DFT results

Calculations on the (110) surface of cubic YRhSb (F4̄3m) (11.4 Å film) with AM05 (remark: doubtful: it includes the strain energy of another functional's geometry) yield a surface energy of 1.19 J/m².
With LDA, we obtain for orthorhombic YCo₂Ir₃ (Cmmm) a calculated band gap of 0.00 eV.
Calculations on the Bi_{Co} defect in cubic Fe₂CoGe (F4̄3m) (1 in 8) with PBEsol yield a lattice constant a of 5.736 Å, a mean distance from the doped site to its 8 nearest neighbours of 2.665 Å and a change in volume per atom of 5.637 %.
Calculations on the Oᵢ⁰ defect in hexagonal copper(III) fluoride (P6₃22) (24-atom cell, Cu-rich) with r2SCAN (remark: doubtful) yield a defect formation energy of -0.21 eV.
With PBEsol, we obtain for the (100) surface of tetragonal MgAg₂SiS₄ (I4̄2m) (13.7 Å film) an electron affinity of 5.18 eV.
With optB88-vdW, we obtain for the (100) surface of tetragonal BaGaAl (P4/nmm) (4.4 Å film) (remark: doubtful: it includes the strain energy of another functional's geometry) a surface energy of 0.71 J/m².
With PBEsol, we obtain for the Ruᵢ⁰ defect in tetragonal CaRuB (P4/nmm) (24-atom cell) a density of states within about 0.4 eV of the Fermi level of 0.611 states/eV per atom.
With AM05, we obtain for the (101) surface of tetragonal Ni₃AuZn₂ (P4/mmm) (8.0 Å film) a work function of 3.85 eV.